Crystal & Symmetry & System & measured & Method & Remark & Ionization energy [eV] \\
\hline
thortveitite-type indium germanate (110) surface & - & film thickness 5.2 Å & - & DFT-PBEsol & - & 7.46 \\
Sn$_{3}$SSe$_{5}$ & Cm, monoclinic & ultrathin sheet, 4-layer & - & DFT-HSE06 & doubtful & 6.39 \\
baddeleyite-type hafnium dioxide (010) surface & - & film thickness 10.4 Å & - & HSE06@PBE & - & 4.89 \\
Ga$_{5}$P$_{2}$As$_{3}$ (100) surface & Imm2, orthorhombic & film thickness 5.9 Å & - & WC & - & 5.12 \\
GaIn$_{5}$As$_{6}$ (010) surface & Cm, monoclinic & film thickness 6.5 Å & - & DFT-PBE & - & 4.89 \\
α-quartz beryllium fluoride (0001) surface & - & film thickness 12.2 Å & - & DFT-PBEsol & - & 9.62 \\
In$_{3}$AsSb$_{2}$ (100) surface & I-4m2, tetragonal & film thickness 9.1 Å & - & DFT-PBEsol & - & 4.61 \\
Ge & Ia-3 & (110) surface, 4.9 Å film, hydrogen-capped & - & DFT (LDA) & - & 4.96 \\
Sn$_{2}$HfS$_{3}$Se$_{3}$ & - & ultrathin sheet & - & DFT-PBEsol & doubtful & 6.09 \\
Hg2Zn3S5 & - & (11-20) film, about 8 Å thick (on the ordered crystal's own axes), with Se for the outermost S & - & PBE0@PBE & - & 6.79 \\
NaCl-type thallous iodide (001) surface & - & film thickness 3.6 Å & TlI (Cmcm): ionisation energy 5.6 eV (photoelectric emission) & DFT-PBE & - & 5.31 \\
β-gallia (100) surface & C2/m, monoclinic & film thickness 6.0 Å & - & DFT-PBEsol & - & 7.10 \\
Si$_{2}$CGe (11-20) surface & P3m1, trigonal & film thickness 3.5 Å & - & optB86b-vdW & - & 4.65 \\
GaInS$_{3}$ (11-20) surface & R3c, rhombohedral & film thickness 6.4 Å & - & DFT-PBE & - & 6.05 \\
AgAlSSe & Cc & (010) surface, 8.3 Å film & - & PBE0@PBE & - & 6.91 \\
Zr$_{2}$Hf$_{4}$Se$_{11}$S & - & ultrathin sheet & - & HSE03 & - & 5.93 \\